Calculated properties

1. amorphous InGaZnO₄ (a-InGaZnO₄), O atom (of a hydroxyl; neighbours In at 2.13 Å (which has 5 O), In at 2.19 Å (6 O); H at 0.979 Å; 0.98 Å from the defect) at interstitial H (charge +1; as a hydroxyl; nearest metals Zn at 2.3 Å, In at 2.5 Å, In at 2.6 Å, Ga at 2.8 Å and Zn at 3.0 Å): r2SCAN with a full core hole (remark: such values missed their lab check; a learned potential made the glass) shift of the onset of the O K-edge absorption (relative to the same atom without the defect) 1.73 eV, shift of the centroid of the O K-edge absorption (relative to the same atom without the defect) 0.86 eV